DFT results

We ran ωB97X-D3(BJ) on the reactant complex of the gas-phase abstraction Cu(P(CH3)3)Cp + OH → Cu(P(CH2)(CH3)2)Cp + H2O (doublet) and found that its S − S(separated reactants) at 298 K and 1 bar is -133.1 J/(mol K), its length of the additional Cu-O bond between the two reactants is 1.88 Å, its order of the additional copper-oxygen bond between the two reacting species from Mayer analysis is 0.87, its total Hirshfeld charge of the reactant 1 fragment is 0.41 e and its net spin population on the first reactant fragment is 0.87. We ran ωB97X-D3(BJ) on the product complex of the gas-phase ligand exchange Ni(CH2CHCH2)Cp + Al(N(CH3)2)3 → Ni(N(CH3)2)Cp + Al(CH2CHCH2)(N(CH3)2)2 (singlet) and found that its S − S(separated reactants) at 298 K and 1 bar is -192.6 J/(mol K), its length of the additional Ni-N bond between the two reactants is 1.95 Å, its order of the additional nickel-nitrogen bond between the two reacting species from Mayer analysis is 0.57, its total Hirshfeld charge of the reactant 1 fragment is -0.12 e and its absolute net spin density on the first-reactant fragment is 0.00. We ran ωB97X-D3(BJ) on the reactant complex of the gas-phase ligand exchange TaCp(CO)4 + Al(CH3)3 → Ta(CH3)(CO)4 + Al(CH3)2Cp (spin multiplicity 1) and found that its S − S(separated reactants) at 298 K and 1 bar is -175.3 J/(mol K), its length of the additional O-Al bond between the two reactants is 2.18 Å, its order of the additional oxygen-aluminum bond between the two reacting species from Mayer analysis is 0.28 and its total Hirshfeld charge of the reactant 1 fragment is 0.23 e. We ran ωB97X-D3(BJ) on the reactant complex of the gas-phase abstraction Co(tmeda)Cl2 + OH → Co(CH3N(CH3)CH2CHN(CH3)CH3)Cl2 + H2O (triplet; tmeda: tetramethylethylenediamine) (remark: spin-contaminated) and found that its S − S(separated reactants) at 298 K and 1 bar is -177.2 J/(mol K), its length of the additional Co-O bond between the two reactants is 1.77 Å, its order of the additional cobalt-oxygen bond between the two reacting species from Mayer analysis is 1.09, its total Hirshfeld charge of the reactant 1 fragment is 0.20 e and its net spin population on the first reactant fragment is 1.89. We ran ωB97X-D3(BJ) on the reactant complex of the gas-phase protolysis SiH2I2 + HN(CH3)2 → SiHI2N(CH3)2 + H2 (singlet) and found that its S − S(separated reactants) at 298 K and 1 bar is -161.8 J/(mol K) and its total Hirshfeld charge of the reactant 1 fragment is -0.27 e. When the entrance complex for the Al(CH$_{2}$)(CH$_{3}$)$_{2}$ + HF abstraction channel of the gas-phase F + Al(CH$_{3}$)$_{3}$ reaction (spin doublet) is calculated with ωB97X-D3(BJ), the S − S(separated reactants) at 298 K and 1 bar is -99.9 J/(mol K), the length of the additional Al-F bond between the two reactants is 1.68 Å, the order of the additional aluminum-fluorine bond between the two reacting species from Mayer analysis is 1.03, the total Hirshfeld charge of the reactant 1 fragment is 0.33 e and the net spin population on the first reactant fragment is 0.98. When the reactant complex of the gas-phase protolysis Ta((CH3)3CN)(N(CH3)2)3 + H2O2 → Ta((CH3)3CN)(N(CH3)2)2(OOH) + HN(CH3)2 (spin multiplicity 1) is calculated with ωB97X-D3(BJ), the S − S(separated reactants) at 298 K and 1 bar is -171.8 J/(mol K) and the total Hirshfeld charge of the reactant 1 fragment is -0.01 e. We ran ωB97X-D3(BJ) on the reactant complex of the gas-phase silylation MoI4 + SiHCl3 → Mo(SiCl3)I3 + HI (triplet) and found that its S − S(separated reactants) at 298 K and 1 bar is -136.7 J/(mol K), its total Hirshfeld charge of the reactant 1 fragment is 0.05 e and its net spin population on the first reactant fragment is 1.99. When the product complex of the gas-phase protolysis Ir(acac)(CO)2 + (CH3)3CNH2 → Ir((CH3)3CNH)(CO)2 + Hacac (singlet; Hacac: acetylacetone (enol), acac: acetylacetonate) is calculated with ωB97X-D3(BJ), the S − S(separated reactants) at 298 K and 1 bar is -161.8 J/(mol K), the length of the additional Ir-H bond between the two reactants is 2.06 Å, the order of the additional iridium-hydrogen bond between the two reacting species from Mayer analysis is 0.40, the length of the additional C-N bond between the two reactants is 3.84 Å, the order of the additional carbon-nitrogen bond between the two reacting species from Mayer analysis is 0.12 and the total Hirshfeld charge of the reactant 1 fragment is 0.08 e. We ran ωB97X-D3(BJ) on the reactant complex of the gas-phase abstraction Sc(MeCp)3 + CH3 → Sc(cyclo[C(CH2)CHCHCHCH])(MeCp)2 + CH4 (spin doublet) and found that its S − S(separated reactants) at 298 K and 1 bar is -119.5 J/(mol K), its length of the additional Sc-C bond between the two reactants is 2.23 Å, its order of the additional scandium-carbon bond between the two reacting species from Mayer analysis is 1.03, its total Hirshfeld charge of the reactant 1 fragment is 0.31 e and its net spin population on the first reactant fragment is 0.99. We ran ωB97X-D3(BJ) on an intermediate of the gas-phase oxidative addition RuCl2(CO)2 + N2H4 → Ru(NH2)2Cl2(CO)2 (singlet, with both the old and the new bonds) and found that its S − S(separated reactants) at 298 K and 1 bar is -187.9 J/(mol K) and its total Hirshfeld charge of the reactant 1 fragment is -0.42 e. We ran ωB97X-D3(BJ) on the product complex of the gas-phase ligand exchange PtH(CH3)(cod) + BH3 → PtH2(cod) + BH2CH3 (singlet; cod: 1,5-cyclooctadiene) and found that its S − S(separated reactants) at 298 K and 1 bar is -164.1 J/(mol K), its length of the additional Pt-B bond between the two reactants is 2.25 Å, its order of the additional platinum-boron bond between the two reacting species from Mayer analysis is 0.36, its length of the additional Pt-H bond between the two reactants is 1.82 Å, its order of the additional platinum-hydrogen bond between the two reacting species from Mayer analysis is 0.36 and its total Hirshfeld charge of the reactant 1 fragment is 0.27 e.